Computed values

- La2Rh3ZnSi4 [P-4m2], Au substituting for Rh (5-fold site), 1 in 12: LDA density of states within about 0.4 eV of the Fermi energy 0.582 states/eV per atom
- monoclinic Co6PtIrSi4 [Pm, no. 6]: MACE-MPA-0 (machine-learned potential) polycrystalline transverse sound velocity 2.867 km s⁻¹, Debye temperature derived from elastic moduli 422.6 K
- trigonal Nb4Ta3C2N5 [P3m1, no. 156]: GGA-PBEsol E_f -1.05 eV per atom
- trigonal NbTa5C6 [P-3m1, no. 164], B_i^0, 48-atom cell: r²SCAN density of states within about 0.4 eV of the Fermi energy 0.293 states/eV per atom
- RuIrPd [P3m1]: GGA-PBEsol B0 300 GPa
- orthorhombic MnCrSb2O8 [Cmmm, no. 65], (0 1 0)-oriented surface, 9.9 Å film: r²SCAN (remark: not the ground state) γ_surf 0.64 J/m2
- orthorhombic AlRu2LaO6 [Pmn21, no. 31], (0 1 0)-oriented surface, 11.1 Å film: GGA-PBEsol calculated band gap 0.00 eV
- trigonal SnHf2S4Se2 [P3m1, no. 156], As_S (site 4 of 4), 1 in 16: GGA-PBEsol (remark: doubtful: the moment doesn't fit the electron count, so bands are partly filled on this k-mesh) calculated ε(lowest unoccupied) − ε(highest occupied) 0.000 eV
- rhombohedral Sc2SbTe [R-3m, no. 166]: r2SCAN+SOC density of states within about 0.2 eV of the Fermi energy 0.526 states/eV per atom, mean Fermi speed 4.791 10⁵ m/s
- monoclinic Ni2Pd2Pt5FeCoMn [Pm, no. 6]: GGA-PBEsol mean atomic volume 13.5 Å³/atom
- Ni2AgCu5 [Pmm2], (110) surface, 10.4 Å film: GGA-PBEsol work function 4.98 eV
- rhombohedral ZnLaSbO [R-3m, no. 166]: HSE calculated width of the largest electronic gap close to EF 0.888 eV, calculated ε(lowest unoccupied) − ε(highest occupied) 0.888 eV
- HfTa4VC4 [P2/m]: HSE density of states within about 0.4 eV of the Fermi energy 0.261 states/eV per atom
- rhombohedral Pd3RhTe6 [R3, no. 146], Va_Te^0 (site 1 of 2), 30-atom cell, from the pure elements: TM (remark: doubtful: it includes the strain energy of another functional's geometry) defect formation energy 1.66 eV
- cubic SnTi4Te8 [F-43m, no. 216], (0 0 1)-oriented surface, 11.2 Å film: r²SCAN calculated band gap 0.00 eV
- LiNbO3-type ZnGeO3 [R3c, no. 161], Cu_Zn, 1 in 8: r2SCAN+D3(BJ)-ATM total spin moment ms of the cell 1 μ_B, largest local magnetic moment (spin contribution) 0.680 μ_B
- rhombohedral SnSbSe3 [R-3, no. 148]: rev-vdW-DF2 E_f -0.24 eV per atom
- hexagonal ZrHf3Mg3 [P63/m, no. 176], Zr_i^0, 28-atom cell: HSE density of states within about 0.4 eV of the Fermi energy 0.551 states/eV per atom
- post-perovskite SnCaO3: r²SCAN E_f -2.47 eV per atom
- orthorhombic Ir2SrB2 [Fddd, no. 70], C_B, 1 in 12: v2-sregTM density of states within about 0.4 eV of the Fermi energy 0.206 states/eV per atom
- rhombohedral ZrSnO3 [R-3, no. 148], Zr_i^0, 40-atom cell, from the pure elements: optB86b-vdW (remark: doubtful: it includes the strain energy of another functional's geometry) defect formation energy -1.36 eV
- Ni3Sn2Sb [Cmcm], (110) surface, 5.9 Å film: r²SCAN density of states within about 0.2 eV of the Fermi energy 0.591 states/eV per atom
- hexagonal Pd6Ca2Ge3 [P-62m, no. 189]: HSE (remark: doubtful: it includes the strain energy of another functional's geometry) E_f -0.73 eV per atom
- hexagonal MoV3N4 [P-6m2, no. 187]: RPA@r2SCAN E_f -0.99 eV per atom
- cubic CoRuSc2 [Fm-3m, no. 225], (1 1 0)-oriented surface, 4.4 Å film: GGA-PBEsol magnetic moment per atom 0.20 μB per atom
- hexagonal Pd5Mo [P-62m, no. 189]: EAM (force field) B0 164 GPa
- MgZn3W4N8 [C2/m]: r²SCAN orientationally averaged effective hole mass (harmonic average) 0.570 mₑ, ΔE_mix vs. P63/mmc MgWN2 and P63/mmc ZnWN2 -1.474 meV atom⁻¹
- β-TiAl2O5 [Cmcm, no. 63], Ru_Al, 1 in 12: LDA (remark: doubtful) calculated width of the largest electronic gap close to EF 1.577 eV
- tetragonal Ru2Ba3O7 [I4/mmm, no. 139], Cl_O (site 2 of 3), 3.57% Cl: r²SCAN density of states within about 0.4 eV of the Fermi energy 0.310 states/eV per atom, spin polarization near EF -69.77 %, total spin moment ms of the cell 16.08 μ_B, largest local magnetic moment (spin contribution) 1.355 μ_B
- tetragonal Sn2NiSrGe [I4mm, no. 107], Ni_Ge^0, 25-atom cell: AM05 density of states within about 0.4 eV of the Fermi energy 0.436 states/eV per atom
- orthorhombic Al4VO7 [Cmcm, no. 63], Va_V^0, 48-atom cell: r²SCAN avg. 1NN radial relaxation around the defect (+ outward, − inward) 0.193 angstrom, maximum host-atom displacement Δr_max 0.297 angstrom
- trigonal Bi2La3Se [P-3m1, no. 164], (10-10)-oriented surface, 7.8 Å film: GGA-PBEsol density of states within about 0.2 eV of the Fermi energy 0.788 states/eV per atom